Calculated properties

At the DFT-r2SCAN level, a neutral Cd vacancy (site 2 of 5) in MgCd7Se3Te5 (space group Cm) (32-atom cell) shows a theoretical width of the largest electronic gap close to EF of 1.339 eV and a theoretical occupied-unoccupied gap of 0.000 eV.
According to DFT-r2SCAN, the Hᵢ[0] defect in trigonal NaLi₂AcP₂ (space group P3̄m1, No. 164) (supercell of 54 atoms) has a maximum host-atom displacement of 0.193 Å.
According to HLE17, monoclinic Sc₄SnSbTe₂ (space group P2/m, No. 10) has a density of states within about 0.4 eV of the Fermi energy of 0.526 states/eV per atom.
According to DFT-r2SCAN, the (001) surface of Al2MoO6 (space group P42/mnm) (8.6 Å film) has a surface energy γ of 1.49 J m-2.
According to r²SCAN+SOC, the (112̄0) trigonal In₂Al₂N₃P surface (space group P3m1, No. 156) (6.8 Å thick film) has an EA of 4.00 eV.
At the HISS level, the Cl(I) defect (site 2 of 2) in a sheet of Bi₂SSeI₂ (site fraction 1/12) (remark: doubtful) shows an EA of 4.47 eV.
According to DFT-PBEsol, the (11-20) surface of GaAl3As3Sb (space group P3m1) (4.1 Å film) has a theoretical band gap Eg of 1.76 eV.
According to DFT-HSE06, the Br(Te) defect (5-fold site) in monoclinic Sc₄Te₄Se (space group C2/m, No. 12) (site fraction 1/12) has a substitution energy E_sub of 0.28 eV.